First-principles data

r2SCAN gives Cr2Tl3Cs3Te6 [P-62m, hexagonal] a net magnetic moment of 0.00 μB/atom.
r2SCAN+rVV10 gives Be2BH4F3 [P21, monoclinic] a net magnetic moment of 0.00 μB/atom.
HSE06 predicts that Co2RbF6 [F-43m, cubic] has a net magnetic moment of 0.00 μB/atom.
r2SCAN+U gives Pa2CoO6 [Immm, orthorhombic] a net magnetic moment of 0.00 μB/atom.
r2SCAN predicts that Re4CoAl3 [P4/mmm] has a net magnetic moment of 0.04 μB/atom.
r2SCAN predicts that Pb2Na2O3 [I213, cubic] has a net magnetic moment of 0.00 μB/atom.
PBE predicts that infinite-layer SrFeO2 [P4/mmm] has a net magnetic moment of 0.78 μB/atom.
r2SCAN+U gives FeNiIO6 [P42nm, tetragonal] a net magnetic moment of 0.33 μB/atom.
r2SCAN+U gives MnCO3 [R3, rhombohedral] a net magnetic moment of 0.00 μB/atom.
r2SCAN gives Ni6Mn2H [Fm-3m, cubic] a net magnetic moment of 1.21 μB/atom.
r2SCAN+rVV10 gives Th6Bi2Sb [I4/mmm] a net magnetic moment of 0.00 μB/atom.
r2SCAN+U+rVV10 gives monoclinic MnLiO2 a net magnetic moment of 0.00 μB/atom.